Calculated properties

* CrI₂ in Cmc2₁, no. 36, two-dimensional (2D) nanosheet, N = 4 layers: DFT (LDA) (remark: doubtful) highest spin magnetic moment among all atomic sites 3.922 Bohr magnetons
* BAlSb₂ in R3m, no. 160: DFT-PBE theoretical bandgap 0.00 eV
* NiSiAs in F4̄3m, no. 216, Sn on the Si site, 1 of 8 replaced: DFT-PBE mean density of states in a window of roughly ±0.4 eV centred on E_F 0.538 states/eV per atom
* ordered ZnS₀.₅Te₀.₅ in P3m1, no. 156: vdW-DF-C09 theoretical maximum bandgap in the neighbourhood of the Fermi energy 0.511 eV, theoretical E_LUMO − E_HOMO 0.511 eV [lab value: ZnS0.5Te0.5 (alloy): band gap = 2.36 eV]
* NiPt₂Co in Pmmm, no. 47: DFT-PBEsol volume 12.9 A^3/atom
* YOI, N on the O site in a sheet, 1 of 8 replaced: DFT-PBEsol theoretical maximum bandgap in the neighbourhood of the Fermi energy 3.459 eV, theoretical E_LUMO − E_HOMO 0.000 eV
* WTi in Pm3̄m, no. 221, neutral W-on-Ti antisite defect, supercell size: 32 atoms, chemical potential limit: Ti-rich: MACE-MPA-0 (machine-learned potential) defect formation enthalpy ΔH_f -1.01 eV
* Li₄SrCTe in R3m, no. 160: r²SCAN+D3(BJ) (remark: doubtful: it includes the strain energy of another functional's geometry) enthalpy of formation -0.34 eV atom⁻¹
* Ti₂ZrHfN₄ in Pmmm, no. 47, W on the Zr site, 1 of 4 replaced: DFT-r2SCAN (remark: doubtful: it includes the strain energy of another functional's geometry) substitution energy E_sub 3.56 eV
* Sn₄Ni₃ in C2/m, no. 12, (110) surface, 11.6 Å thick: DFT (LDA) theoretical bandgap 0.00 eV [lab value: bulk Sn4Ni3 (C2/m): band gap = 0 eV (metallic, no gap)]
* TaSe₂ in P6₃/mmc, no. 194, two-dimensional (2D) nanosheet, N = 5 layers: PBE+D3(BJ) D(E_F) 0.914 states/eV per atom
* MoTaN₂ in P3̄m1, no. 164: DFT-PBE lattice constant a 5.793 Å, c 5.775 Å